According to r²SCAN, WNi metallic glass (atomic ratio W:Ni = 67:33) (remark: a learned potential made the glass; some cells are partly ordered) has a specific electrical resistance at 300 K (Kubo-Greenwood) of 140 μΩ cm.
At the r²SCAN level, NiHfTa metallic glass (atomic ratio Ni:Hf:Ta = 60:31:9) (remark: a learned potential made the glass; some cells are partly ordered) shows a specific electrical resistance at 300 K (Kubo-Greenwood) of 176 μΩ cm.
At the r²SCAN level, a-MoWTiB (atomic ratio Mo:W:Ti:B = 31:19:10:40) (remark: a learned potential made the glass) shows a specific electrical resistance at 300 K (Kubo-Greenwood) of 178 μΩ cm.
According to r²SCAN, amorphous W50B38Nb12 (remark: a learned potential made the glass) has a specific electrical resistance at 300 K (Kubo-Greenwood) of 173 μΩ cm.
At the r²SCAN level, WNbB metallic glass (atomic ratio W:Nb:B = 70:12:18) (remark: a learned potential made the glass) shows a specific electrical resistance at 300 K (Kubo-Greenwood) of 156 μΩ cm.
According to r²SCAN, amorphous Ni36Ir28Al20P16 (remark: a learned potential made the glass) has a specific electrical resistance at 300 K (Kubo-Greenwood) of 183 μΩ cm.
At the r²SCAN level, NiWTaB metallic glass (atomic ratio Ni:W:Ta:B = 50:24:14:12) (remark: a learned potential made the glass) shows a specific electrical resistance at 300 K (Kubo-Greenwood) of 157 μΩ cm.
According to r²SCAN, a-ZrPdN (atomic ratio Zr:Pd:N = 66:21:13) (remark: a learned potential made the glass) has a specific electrical resistance at 300 K (Kubo-Greenwood) of 191 μΩ cm.
At the r²SCAN level, a-ZrN (atomic ratio Zr:N = 67:33) (remark: a learned potential made the glass; some cells are partly ordered) shows a specific electrical resistance at 300 K (Kubo-Greenwood) of 237 μΩ cm.
At the r²SCAN level, WMoTa metallic glass (atomic ratio W:Mo:Ta = 59:33:8) (remark: a learned potential made the glass; some cells are partly ordered) shows a specific electrical resistance at 300 K (Kubo-Greenwood) of 126 μΩ cm.
According to r²SCAN, ZrSi metallic glass (atomic ratio Zr:Si = 68:32) (remark: a learned potential made the glass) has a specific electrical resistance at 300 K (Kubo-Greenwood) of 200 μΩ cm.
According to r²SCAN, amorphous Nb25Ni25Ti25Zr25 (remark: a learned potential made the glass) has a specific electrical resistance at 300 K (Kubo-Greenwood) of 147 μΩ cm.
According to r²SCAN, a-MoTiN (atomic ratio Mo:Ti:N = 47:20:33) (remark: a learned potential made the glass) has a specific electrical resistance at 300 K (Kubo-Greenwood) of 189 μΩ cm.
At the r²SCAN level, CaTiZrNi metallic glass (atomic ratio Ca:Ti:Zr:Ni = 54:21:18:7) (remark: a learned potential made the glass; the alloy has partly unmixed) shows a specific electrical resistance at 300 K (Kubo-Greenwood) of 160 μΩ cm.
At the r²SCAN level, TaCu metallic glass (remark: a learned potential made the glass; some cells are partly ordered) shows a specific electrical resistance at 300 K (Kubo-Greenwood) of 155 μΩ cm.
At the r²SCAN level, a-W5TiB4 (remark: a learned potential made the glass) shows a specific electrical resistance at 300 K (Kubo-Greenwood) of 180 μΩ cm.
According to r²SCAN, NiSi metallic glass (atomic ratio Ni:Si = 64:36) (remark: a learned potential made the glass; some cells are partly ordered) has a specific electrical resistance at 300 K (Kubo-Greenwood) of 165 μΩ cm.
At the r²SCAN level, WTaIr metallic glass (atomic ratio W:Ta:Ir = 54:38:8) (remark: a learned potential made the glass; some cells are partly ordered) shows a specific electrical resistance at 300 K (Kubo-Greenwood) of 150 μΩ cm.
According to r²SCAN, MoW metallic glass (atomic ratio Mo:W = 51:49) (remark: a learned potential made the glass; some cells are partly ordered) has a specific electrical resistance at 300 K (Kubo-Greenwood) of 115 μΩ cm.
At the r²SCAN level, WY metallic glass (atomic ratio W:Y = 69:31) (remark: a learned potential made the glass) shows a specific electrical resistance at 300 K (Kubo-Greenwood) of 170 μΩ cm.
At the r²SCAN level, CaZrBP metallic glass (atomic ratio Ca:Zr:B:P = 68:20:7:5) (remark: a learned potential made the glass; the alloy has partly unmixed) shows a specific electrical resistance at 300 K (Kubo-Greenwood) of 145 μΩ cm.
According to r²SCAN, CuSi metallic glass (atomic ratio Cu:Si = 66:34) (remark: a learned potential made the glass; some cells are partly ordered) has a specific electrical resistance at 300 K (Kubo-Greenwood) of 115 μΩ cm.
According to r²SCAN, a-Zr5WN4 (remark: a learned potential made the glass; some cells are partly ordered) has a specific electrical resistance at 300 K (Kubo-Greenwood) of 305 μΩ cm.
At the r²SCAN level, Hf3Cu2 metallic glass (remark: a learned potential made the glass) shows a specific electrical resistance at 300 K (Kubo-Greenwood) of 194 μΩ cm.